DFT results

monoclinic intermetallic Co6PtPd in #8 | DFT-PBEsol | net magnetic moment: 1.38 μB per atom
CoPd5 in Cmmm | DFT (LDA) | net magnetic moment: 0.62 μB per atom
Cr2TiZr2N5 in R3m | SCAN+rVV10 | net magnetic moment: 0.45 μB per atom
Cu2Co8In5Ga in I4/mmm | DFT-r2SCAN | net magnetic moment: 0.61 μB per atom
trigonal As2CCo6 in #162, at 10 GPa | DFT-PBEsol | net magnetic moment: 0.39 μB per atom
gamma′-tetracobalt nitride, at 12 GPa | DFT (LDA) | net magnetic moment: 1.18 μB per atom
tetragonal intermetallic FeNi4Zn3 in #123 | WC | net magnetic moment: 0.42 μB per atom
MnFeGe in Pmmn, at 6 GPa | DFT-HSE06 | net magnetic moment: 2.19 μB per atom
tetragonal intermetallic Co4AgRu5 in #123, on the lattice of Co4AgAl5 | HSE03 | net magnetic moment: 1.87 μB per atom
monoclinic intermetallic Co3NiAl2 in #8, +0.8% biaxial strain in the (100) plane | DFT-HSE06 | net magnetic moment: 0.97 μB per atom
CoAg in R-3m, +1.6% biaxial strain in the (0001) plane | DFT-PBEsol | net magnetic moment: 0.86 μB per atom
orthorhombic intermetallic Ti3Ag3Au in #38 | optB88-vdW | net magnetic moment: 0.07 μB per atom
tetragonal calcium cobalt nickel germanide (CaCoNiGe2) in #119, -3% biaxial strain in the (001) plane, other dimensions held | DFT-HSE06 | net magnetic moment: 0.22 μB per atom
tetragonal intermetallic YFe2Al2 in #139 | mBEEF | net magnetic moment: 0.72 μB per atom
rhombohedral lanthanum orthochromite, +3% biaxial strain in the (10-10) plane | DFT-HSE06 | net magnetic moment: 0.00 μB per atom
tetragonal intermetallic EuCu4Sn2 in #140 | PBEsol+SOC | net magnetic moment: 0.98 μB per atom